## hawleyite (cadmium sulphide), Te_S defect
DD-RSH-CAM results
distance from the Te atom to its nearest neighbour, S (charge +2): 2.43 Å
displacement of the Te atom from the lattice site (charge +2): 0.69 Å

## 1T-HfS2 (P-3m1), Te on S's site
DD-RSH-CAM results
distance from the Te atom to its nearest neighbour, S (charge +4): 2.42 Å
displacement of the Te atom from the lattice site (charge +4): 1.30 Å
distance from the Te atom to its nearest neighbour, Hf (charge 0): 2.86 Å
displacement of the Te atom from the lattice site (charge 0): 0.37 Å